r2SCAN+rVV10 predicts that triclinic C13H18O2 (P-1) has a mean electron effective mass of 3.40 electron masses.
r²SCAN gives tetragonal Sr2Ag2TeSF2 (P4mm) a mean electron effective mass of 0.35 electron masses.
r2SCAN+rVV10 gives monoclinic Cs2K3NaCl6 (C2/m) a mean electron effective mass of 0.44 electron masses.
r2SCAN+U gives trigonal SrMoAsO6 (P312) a mean electron effective mass of 6.10 electron masses.